Within transition-state theory on r2SCAN+rVV10, the reaction O-[C6H15Si]* + MoCl5 → O-MoCl4* + [C6H15Si]Cl at a full inhibitor layer of butyl(dimethylamino)dimethylsilane (bound by SiMe2(nBu)(NMe2) + H* → SiC6H15* + C2H7N; 2.1 per nm²) on amorphous SiO₂ with 4.1 OH per 100 Å² of surface (1.45 nm² slab cell, gas phase at 10 Pa) (remark: not checked against measurements; an unconfirmed saddle; one patch of a glass that a learned potential made; the separated products may be too high; the slab has a lower form; with estimated vibrations) is found to have a log10 of the net rate per site in s⁻¹ at 250 °C, ignoring competing reactions of -17.1, a log10 of the net rate per site in s⁻¹ at 400 °C, ignoring competing reactions of -13.4 and a log10 of the net rate per site in s⁻¹ at 550 °C, ignoring competing reactions of -11.1.